Simulation summary

ordered ZrW0.5Mo0.5S4 [Pmm2], neutral F in an interstitial position, 24-atom supercell, referenced to the pure elements by r2SCAN+D3(BJ) (remark: doubtful: the cell, or its vacuum, may be too small for this result) -> ΔEf -1.61 eV